Simulation summary

We ran HISS on V_O with 2 added H near the a-HfO₂/a-SiO₂ interface (distance from interface 1 into the amorphous HfO₂: 2.0 Å) (remark: one site in one model; a metastable level in HSE06; the same calculation in HSE06 missed its lab check) and found that its transition level above valence band of amorphous HfO2 (+2/+1) is 5.58 eV and its transition level above valence band of amorphous HfO2 (+1/0) is 2.99 eV.